* non-crystalline In–Ga–Zn oxide with [In]:[Ga]:[Zn] = 2:1:1, O atom (bonded to 2 In and 1 Ga; 2.96 Å from the defect) at an O vacancy holding one H (charge +1; as H on metal; the missing O was bonded to 3 In and 1 Ga; nearest metals In at 2.0 Å, Ga at 2.0 Å, In at 2.7 Å, In at 3.3 Å and Ga at 3.6 Å): LAK on r2SCAN geometries (remark: such values missed their lab check; a learned potential made the glass) quadrupole coupling C_Q of ¹⁷O 4.05 MHz
* silanol-terminated SiO<sub>2</sub>(101) in the α-cristobalite structure, α<sub>OH</sub> = 4.9 OH/nm² (single silanols only), reaction O-H* + Sb(OEt)3 → O-Sb(OEt)2* + EtOH (first ligand exchange), A = 1.63 nm² per surface cell: transition-state theory on HSE06-D3(BJ)//r2SCAN+rVV10 (remark: r2SCAN+rVV10 missed its lab check on barriers; a lower path may exist) log10 of the rate constant of crossing the barrier in s⁻¹ (from the adsorbed state, 100 °C) 5.4, log10 of the rate constant of crossing the barrier in s⁻¹ (from the adsorbed state, 200 °C) 6.9, log10 of the rate constant of crossing the barrier in s⁻¹ (from the adsorbed state, 300 °C) 7.9, log10 of the rate constant of crossing the barrier in s⁻¹ (from the adsorbed state, 400 °C) 8.6
* InGaZnO<sub>4</sub> (IGZO) (P2/m), Zn–W complex (ZnGa–WIn), no cation disorder, lowest-energy defect geometry at each charge: DD-r2SCAN (remark: the supercell may bias an open shell's anisotropy; not checked against measurements) slope of the formation energy with tensile biaxial strain in the (001) plane (charge +1, Fermi level at the valence band top) 67 meV/%, slope of the formation energy with tensile strain under uniaxial stress along [100] (charge +1, Fermi level at the valence band top) 0 meV/%
* Si (silicon), substitutional Mn atom (MnSi), charge -1, spin 2, about Cs symmetry, nucleus: Si with 4 Si at 2.32 to 2.36 Å, 3.92 Å from the atom with the most spin, mean of 2 alike: r2SCAN on HSE06 geometries (remark: may be spin-contaminated) net spin on the atom (in its Voronoi cell) 0.019 electrons